We ran PET-OMat-S (machine-learned potential) on ZrMoPt4Si6 (space group No. 6) and found that its G_VRH is 72.28 GPa and its Young's modulus (Voigt–Reuss–Hill average) is 188.3 GPa.
When Ca3PbSe (space group No. 221) (P = 1 GPa) is calculated with PW91 (remark: doubtful: differences from other cells or methods may come from unequal k-meshes, smearings or other settings), the G_VRH is 23.81 GPa, the Young's modulus (Voigt–Reuss–Hill average) is 59.15 GPa, the c11 is 96.53 GPa, the c12 is 9.03 GPa, the c44 is 15.46 GPa and the Poisson's ratio (Voigt–Reuss–Hill average) is 0.242.